DFT results

Within r2SCAN on r2SCAN+rVV10 geometries, a surface O atom (bonded to 3 Zr, and to Zr of the adsorbate; 0.9 Å below the adsorbate-free surface's top heavy atom) beside the adsorbed product of the step O-Zr(C5H5)(NMe2)2* → O-Zr(C5H5)(NMeCH2)* + HNMe2 (earlier: ZrCp(NMe2)3 binds at O-H and loses NMe2 as HNMe2) on (-111)-oriented monoclinic ZrO2 after surface hydroxylation (4.5 × 10¹⁴ OH/cm² in bridging sites) (adsorbed at an areal density of 0.75/nm²) (remark: the product may have lower forms) is found to have a ground-state q_Bader(O) of -1.36 e and a q_Bader(O) with the core hole (hole charge included) of -0.85 e.